trigonal Ge2As2Te5 in P-3m1 (+0.5% uniaxial strain along [0001]) was studied in B3LYP, where its calculated band gap equals 1.04 eV.
Within LDA, tetragonal Ga5IrFe4 in P4/mmm is found to have an atomic volume of 11.7 Å^3/atom.
tetragonal Al2NiPt in P4/mmm was studied in RPA@r²SCAN, where its total energy with respect to the Fm-3m structure equals 31.00 meV atom⁻¹.
orthorhombic PdTl2F3Br in Amm2 was studied in B1WC, where its calculated minimum direct band gap equals 2.671 eV.